Simulation summary

rhodium aluminide in Pm3̄m, #221, Va_{Al} migration, diffusion of a constituent element; DFT (r2SCAN); ΔV_rel (ground state) -6.2 Å3; transition-state relaxation volume 0.6 Å3
monoclinic zirconium dioxide, (N_{O} + Ta_{Zr}) complex, lowest-energy configuration for each charge state; DFT (r2SCAN) (remark: not checked against measurements); Ω_rel at q = 0 -2.5 Å3; biaxial strain coefficient of the formation energy, (001) plane, tensile strain positive, charge state q = 0 71 meV/%; strain derivative of the defect formation energy under uniaxial tension along [100], charge state 0 12 meV/%